Calculated properties

Sn₂Si₃C₅ [R3m] was studied in DFT-PBEsol, where its enthalpy of formation equals 0.3 eV/atom.
α-Al₂O₃ [R3̄c] was studied in DFT-PBE, where its enthalpy of formation equals -3.0 eV/atom. Measurements on it find a formation enthalpy of -1675.7 kJ/mol (rhombohedral, 298 K).
WCo₂Al [Fm3̄m] (FM spin arrangement) was studied in DFT (LDA) (remark: doubtful: it includes the strain energy of another functional's geometry), where its enthalpy of formation equals -0.2 eV/atom.
Within rVV10, SnTiS₂Se₂ [P3m1] is found to have an enthalpy of formation of -0.8 eV/atom.
CaSnO₃ [R3m] was studied in PBE+D3(BJ) (remark: doubtful: it includes the strain energy of another functional's geometry), where its enthalpy of formation equals -2.2 eV/atom.
Within SCAN, wurtzite SiC (remark: doubtful: it includes the strain energy of another functional's geometry) is found to have an enthalpy of formation of -0.3 eV/atom. Measurements on SiC (β, cubic, F-43m) find a formation enthalpy of -65.3 kJ/mol (298 K).
Within DFT-PBE, ReMoSSe₃ [P3m1] (remark: doubtful: it includes the strain energy of another functional's geometry) is found to have an enthalpy of formation of -0.4 eV/atom.
Within PET-OMAD-S (machine-learned potential), PbCdS₂ [Cm] is found to have an enthalpy of formation of -0.5 eV/atom.
Within DFT-PBEsol, RuNbO₄ [I4̄m2] is found to have an enthalpy of formation of -1.8 eV/atom.
Ta₆MnCoC₈ [C2/m] was studied in MACE-MPA-0 (machine-learned potential), where its enthalpy of formation equals -0.3 eV/atom.
Pd₅NiGe₃ [Amm2] was studied in DFT-PBEsol, where its enthalpy of formation equals -0.5 eV/atom.
PbCdTe₂ [P4/mmm] was studied in DFT-PBEsol, where its enthalpy of formation equals -0.3 eV/atom.
Within r2SCAN+rVV10, V3NbC4 [Cmmm] (remark: doubtful: it includes the strain energy of another functional's geometry) is found to have an enthalpy of formation of -0.6 eV/atom.
WHfCAl [R3m] was studied in DFT (r2SCAN) (remark: doubtful: it includes the strain energy of another functional's geometry), where its enthalpy of formation equals -0.4 eV/atom.
V₂N [I4₁/amd] was studied in PET-MAD-S 1.6 (machine-learned potential), where its enthalpy of formation equals -1.0 eV/atom. When V2N (P-31m) is measured, the formation enthalpy is -264.5 kJ/mol (298 K).
Within LAK, CsBa2PBr2 [P-6m2] is found to have an enthalpy of formation of -1.9 eV/atom.
Within DFT (LDA), RuNiAl4 [R-3m] (remark: doubtful: it includes the strain energy of another functional's geometry) is found to have an enthalpy of formation of -0.4 eV/atom.
Within SCAN, Sn₂Ge₂SSe₃ [R3̄m] is found to have an enthalpy of formation of -0.3 eV/atom.
WMoSe₄ [P3̄m1] was studied in PBE+D3(BJ), where its enthalpy of formation equals -0.6 eV/atom.
Within DFT-PBEsol, SnSi₃Ge₄ [P3m1] is found to have an enthalpy of formation of 0.1 eV/atom.
Sn₂GeSi₅ [Cmm2] was studied in DFT (LDA), where its enthalpy of formation equals 0.1 eV/atom.
BiSbTe₃ [C2/m] was studied in r2SCAN+D3(BJ), where its enthalpy of formation equals -0.1 eV/atom.
Within PET-OMat-S (machine-learned potential), La₃Co₂ [R3̄] is found to have an enthalpy of formation of -0.1 eV/atom.
In₄Ga₃BN₈ [Pm] was studied in MACE-MPA-0 (machine-learned potential), where its enthalpy of formation equals -0.1 eV/atom.